compound; space group; system; method; lattice constant a [Å]; lattice constant b [Å]; lattice constant c [Å]; mean distance from the doped site to its 6 nearest neighbours [Å]; change in volume per atom [%]
F2Mg; Pbcn; Bi atom occupying a Mg lattice site, 1 in 8; HSE06; 4.595; 5.746; 5.333; 2.381; 8.737